* ordered Hf0.5Zr0.5O2 [Pc, monoclinic], titanium–nitrogen defect pair (Ti(Hf)–N(O)), polar orthorhombic phase, Hf and Zr in alternate (001) planes, charge 0, spin 1/2, on the O site with 2 Hf and 1 Zr at a mean 2.11 Å, about C1 symmetry, nucleus: Zr with 6 O at 2.02 to 2.27 Å and 1 N at 2.29 Å, 2.29 Å from the atom with the most spin: PBEsol on HSE06 geometries (remark: not checked against measurements; this charge is never the stable one) e²qQ/h (⁹¹Zr) -24.9 MHz
* monoclinic zirconium oxide, vacancy–lanthanum defect pair (V(O)–La(Zr)), charge 0, spin 1/2, on the O site with 3 Zr at a mean 2.09 Å, about C1 symmetry, nucleus: Zr with 6 O at 2.03 to 2.28 Å, with the most spin: PBEsol on HSE06 geometries (remark: not checked against measurements; the sign means little, as η is near 1) e²qQ/h (⁹¹Zr) 45.2 MHz